Calculations on tetragonal TaZn$_{2}$Sb in No. 119 with HSE06 (remark: doubtful: it includes the strain energy of another functional's geometry) yield an energy of formation of -0.02 eV per atom.